When interstitial H in Ti3SiC2 (P63/mmc) (another low site, H next to 3 Ti and 3 Si and 1 C, 2.03 Å from the nearest ideal Si site) is calculated with r2SCAN meta-GGA, the H Bader charge is -0.48 e and the volume of the H atom's Bader basin is 4.5 Å³.
We ran r2SCAN meta-GGA on hydrogen-occupied oxygen vacancy (one H) in amorphous SnO2 (0 charge state, H–Sn bond length 1.77 Å, shortest H···O distance 2.55 Å) (remark: a learned potential made the glass) and found that its net Bader charge of H is -0.39 e.
When (01-12) cleavage with H occupying interstitial sites on the fracture plane in Al2O3 (aluminum oxide) (R-3c) (corundum-type structure, 4.1 H per nm² or 1 per primitive cell of the plane, neutral cell, cut between atomic planes 1.35 Å apart, with O outermost on both sides, with H in the crystal before cleaving) is calculated with r2SCAN meta-GGA, the H Bader charge is -0.10 e, the d_min(H-Al) is 1.923 Å, the magnetic moment on the H atom is 0.37 Bohr magnetons and the out-of-plane expansion at the sheet is 0.06 Å.
When V_OH defect (one H inside an O vacancy) in a-In-Hf-Zn-O with In:Hf:Zn = 3:1:2 (0 charge state, H coordinated to one Zn (1.65 Å) and two Hf (2.18, 2.18 Å), nearest O 2.34 Å from H) is calculated with r2SCAN meta-GGA (remark: a learned potential made the glass), the net Bader charge of H is -0.54 e.
When an additional H atom in a-W4N (single-cell value, topmost saddle of the optimal percolation path, neighbors W (1.85 Å), W (1.87 Å), W (1.88 Å)) is calculated with r2SCAN meta-GGA (remark: a learned potential made the glass), the q_Bader(H) is -0.49 e, the approximate partial molar volume of hydrogen (per atom) is 2.5 Å³ and the Δr_max over all host atoms (found for W) is 0.18 Å.
When H bound to the N vacancy in niobium nitride (Nb4N3) (I4/mmm) (energetically preferred N site, 6 Nb in the coordination shell of H) is calculated with r2SCAN meta-GGA, the H Bader charge is -0.71 e and the volume of the H atom's Bader basin is 4.5 Å³.